Calculated properties

compound & system & method & remark & result & measured \\
\hline
YGe(001) on an AlGa3N4(010) [wurtzite (11-20)] substrate & - & r²SCAN+rVV10 with HSE06 band edges & this method failed a lab check: a barrier's change between two metals on one substrate & Ec − EF at the interface 1.38 eV; EF − Ev at the interface 2.35 eV & - \\
Ti3AlC2(0001) on an Al4CO4(110) substrate & - & r²SCAN+rVV10 with HSE06 band edges & this method failed a lab check: a barrier's change between two metals on one substrate & Ec − EF at the interface 1.75 eV; EF − Ev at the interface 3.46 eV & - \\
CoSi(111) on a Rb2PbCl6(111) substrate & - & r²SCAN+rVV10 with HSE06 band edges & this method failed a lab check: a barrier's change between two metals on one substrate & Ec − EF at the interface 0.09 eV; EF − Ev at the interface 2.18 eV & - \\
amorphous Be0.7Ta0.3O0.88N0.38 on 4H-SiC & - & r²SCAN with hybrid band edges & a learned potential made the glass; this method failed a lab check: barrier for electrons & conduction-band offset ΔEc (barrier for electrons) 0.131 eV & - \\
MnSb(10-11) on a hexagonal MoTe2(0001) substrate & - & r²SCAN+rVV10 with HSE06 band edges & this method failed a lab check: a barrier's change between two metals on one substrate & Ec − EF at the interface 0.23 eV; EF − Ev at the interface 0.98 eV & - \\
Ni/Ge(001) Schottky junction & - & r²SCAN with HSE06 band edges & - & Ec − EF at the interface 0.58 eV; EF − Ev at the interface 0.07 eV & Ni on Ge: Schottky barrier for electrons 0.49 eV (300 K, n-type; average where reported values spread) \\
AuSn(10-10) on a MgMoO4(110) substrate & - & r²SCAN+rVV10 with HSE06 band edges & this method failed a lab check: a barrier's change between two metals on one substrate & Ec − EF at the interface 0.94 eV; EF − Ev at the interface 4.17 eV & - \\
C in place of Ge or Si at the interface of NiSi0.5Ge0.5(10-1) on Si0.5Ge0.5(111) & 1.88×10¹⁴ per cm² & HSE06 & another sort of site lies lower; a nearly equal site gives another shift; this method puts another site lower; an idealized interface; the same calculation in r2SCAN failed its lab check & electron barrier height 0.68 eV; p-type Schottky barrier height 0.24 eV & - \\
RhSn/GaAs(110) Schottky junction & - & r²SCAN with HSE06 band edges & this method failed its lab check & Ec − EF at the interface 0.70 eV; EF − Ev at the interface 0.52 eV & - \\
Pt3Pb/3C-SiC(001) Schottky junction & - & r²SCAN with HSE06 band edges & this method failed its lab check & Ec − EF at the interface 0.63 eV; EF − Ev at the interface 1.59 eV & - \\
MoP on c-BN(110) & - & r²SCAN with HSE06 band edges & this method failed its lab check & Ec − EF at the interface 3.06 eV; EF − Ev at the interface 2.72 eV & - \\
Ti/diamond(001) Schottky junction & - & r²SCAN with HSE06 band edges & this method failed its lab check & Ec − EF at the interface 3.64 eV; EF − Ev at the interface 1.66 eV & - \\
monolayer antimonene on Ru(0001) & - & r²SCAN+rVV10 with HSE06 band edges & this method failed a lab check: a barrier's change between two contacts, against spectra & Ec − EF at the interface 0.895 eV; EF − Ev at the interface 0.575 eV & - \\
HfAl3/Ge(001) Schottky junction & - & r²SCAN with HSE06 band edges & this method failed its lab check & Ec − EF at the interface 0.50 eV; EF − Ev at the interface 0.15 eV & - \\
W/InAlP2(001) Schottky junction & - & r²SCAN with HSE06 band edges & this method failed a lab check: a barrier's change between two contacts on one III–V crystal; this method failed a lab check: a barrier's change between two nitrides or other such compounds on Si or Ge & Ec − EF at the interface 1.13 eV; EF − Ev at the interface 1.11 eV & - \\
ZrSi2/AlGaN2(000-1) Schottky junction & - & r²SCAN with HSE06 band edges & this method failed its lab check & Ec − EF at the interface 1.60 eV; EF − Ev at the interface 2.58 eV & - \\
NbTe4(100) on an InGaP2(100) [zincblende (110)] substrate & - & r²SCAN+rVV10 with HSE06 band edges & this method failed a lab check: a barrier's change between two metals on one substrate & Ec − EF at the interface 1.04 eV; EF − Ev at the interface 0.74 eV & - \\
Cr3Si/β-Ga2O3(001) Schottky junction & - & r²SCAN with HSE06 band edges & this method failed its lab check & Ec − EF at the interface 0.85 eV; EF − Ev at the interface 3.34 eV & - \\
Fm-3m Ni(100) on Pnma MoO3(100) & - & r²SCAN+rVV10 with HSE06 band edges & this method failed a lab check: a barrier's change between two metals on one substrate & Ec − EF at the interface 0.23 eV; EF − Ev at the interface 2.97 eV & - \\
MoSi2 on Si(111), with segregated Zr & - & r²SCAN with HSE06 band edges & this method failed its lab check & Ec − EF at the interface 0.63 eV; EF − Ev at the interface 0.49 eV & - \\
MoSi2/Ga2AsSb(001) Schottky junction & - & r²SCAN with HSE06 band edges & this method failed a lab check: a barrier's change between two contacts on one III–V crystal; this method failed a lab check: a barrier's change between two nitrides or other such compounds on Si or Ge & Ec − EF at the interface 0.22 eV; EF − Ev at the interface 0.19 eV & - \\
PdCu3/ZnO(0001) Schottky junction & - & r²SCAN with HSE06 band edges & this method failed its lab check & Ec − EF at the interface 0.50 eV; EF − Ev at the interface 2.00 eV & - \\
Bi(0001) on PbO(001) & - & r²SCAN+rVV10 with HSE06 band edges & - & Ec − EF at the interface 1.11 eV & Bi on PbO: Schottky barrier for electrons 0.94 eV (298 K, photoresponse) \\
VP on α-Ga2O3(0001) & - & r²SCAN with HSE06 band edges & this method failed its lab check & Ec − EF at the interface 0.56 eV; EF − Ev at the interface 4.06 eV & - \\
Be/SiGe(110) Schottky junction & - & r²SCAN with HSE06 band edges & - & Ec − EF at the interface 0.53 eV; EF − Ev at the interface 0.51 eV & - \\
Cmcm CrB(111) on P-3m1 HfS2(0001) & - & r²SCAN+rVV10 with HSE06 band edges & this method failed a lab check: a barrier's change between two metals on one substrate & Ec − EF at the interface 0.24 eV; EF − Ev at the interface 1.60 eV & - \\
Rh(001) on BeAl2O4(100) (olivine structure) & - & r²SCAN+rVV10 with HSE06 band edges & - & Ec − EF at the interface 5.37 eV & - \\
HfGe2/4H-SiC(000-1) Schottky junction & - & r²SCAN with HSE06 band edges & this method failed its lab check & Ec − EF at the interface 1.43 eV; EF − Ev at the interface 1.70 eV & - \\
Mo2B(001) on a GaP(100) substrate & - & r²SCAN+rVV10 with HSE06 band edges & this method failed a lab check: a barrier's change between two metals on one substrate & Ec − EF at the interface 1.58 eV; EF − Ev at the interface 0.63 eV & - \\
1L MoSSe (S side down) in contact with Cd(0001) & - & r²SCAN+rVV10 with HSE06 band edges & this method failed a lab check: a barrier's change between two contacts, against spectra & Ec − EF at the interface 0.197 eV; EF − Ev at the interface 1.751 eV & - \\
TiRu/AlN(0001) Schottky junction & - & r²SCAN with HSE06 band edges & this method failed its lab check & Ec − EF at the interface 2.79 eV; EF − Ev at the interface 2.81 eV & - \\
AuGa2 on AlSb(001) & - & r²SCAN with HSE06 band edges & this method failed a lab check: a barrier's change between two contacts on one III–V crystal; this method failed a lab check: a barrier's change between two nitrides or other such compounds on Si or Ge & Ec − EF at the interface 1.12 eV; EF − Ev at the interface 0.45 eV & - \\